Computed values

Experiment gives V3Sb2 (Fe3Sn2 type, R-3m) a density of 7.27 g/cm³ (X-ray density, X-ray diffraction). With r2SCAN+rVV10, we obtain for V3Sb2 in P21/m (NM calculation) a crystallographic density Dx of 7.67 g/cc, a cohesive energy (E_coh) of 4.23 eV per atom and a total density of states (TDOS) at EF of 0.811 per eV per atom.
Calculations on Zr2VSi in P42/n with r2SCAN yield a crystallographic density Dx of 5.72 g/cc, an E_hull (compound itself excluded from the hull) of 218 meV/atom, a cohesive energy (E_coh) of 5.58 eV per atom and a total density of states (TDOS) at EF of 0.62 per eV per atom.
Calculations on Ni2NbSi in Cmcm with r2SCAN yield a volume of 12.7 Å³/atom.
Calculations on Cu3Mo2O10 in P21/c with r2SCAN+U (remark: the magnetic order is undecided) yield a magnetic moment of 0.07 Bohr magnetons per atom.